DFT results

| compound | system | method | remark | quadrupole coupling C_Q of ⁷¹Ga [MHz] | field-gradient asymmetry η |
|---|---|---|---|---|---|
| non-crystalline InGaZnO$_{4}$ formed by cooling at 3 kelvin per picosecond | Ga atom (bonded to 4 O; 3.87 Å from the defect) (the lower in coupling of 2 such) at interstitial H (charge -1; as H on metal; nearest metals Zn at 1.8 Å, In at 1.9 Å, Zn at 2.5 Å, In at 3.4 Å and Zn at 3.5 Å) | DFT (r2SCAN) | such values missed their lab check; a learned potential made the glass; usually not the lowest form at this charge; includes a lasting rearrangement of the glass; the sign means little, as η is near 1 | -17.2 | 0.92 |